Crystal & Case & Method & Result \\
\hline
layered hexagonal GaN co-doped with 12.5 cat% Be and 12.5 cat% Si, held flat & zero stress, one Ga₃₆Be₆Si₆N₄₈ special quasirandom structure (SQS) & r2SCAN+rVV10 & effective coordination number of Ga 3.5; mean bond length of Ga 1.924 Å; effective coordination number of Si 3.6; mean bond length of Si 1.776 Å; effective coordination number of Be 3.0; mean bond length of Be 1.734 Å \\
Li-Nb codoped zincblende GaN with 4.17% and 4.17% of the cations replaced, respectively & zero stress, one Ga₄₄Li₂Nb₂N₄₈ special quasirandom structure (SQS) & r2SCAN+rVV10 & effective coordination number of Ga 3.9; mean bond length of Ga 1.944 Å; effective coordination number of Nb 3.9; mean bond length of Nb 1.945 Å; effective coordination number of Li 3.7; mean bond length of Li 2.008 Å \\
layered hexagonal GaN co-doped with 8.33 cat% Li and 16.7 cat% Zr, held flat & zero stress, one Ga₃₆Zr₈Li₄N₄₈ special quasirandom structure (SQS) & r2SCAN+rVV10 & effective coordination number of Ga 3.8; mean bond length of Ga 1.969 Å; effective coordination number of Zr 4.5; mean bond length of Zr 2.103 Å; effective coordination number of Li 4.2; mean bond length of Li 2.112 Å \\